DFT results

## Sc2Pd3Sn2 (space group R3m), (11-20) surface, 9.1 Å film
HISS results
theoretical band gap: 0.00 eV

## HfGeO4 (space group P-42_1m, No. 113)
rev-vdW-DF2 results
theoretical widest gap near the Fermi level: 2.518 eV
theoretical gap between filled and empty levels: 2.518 eV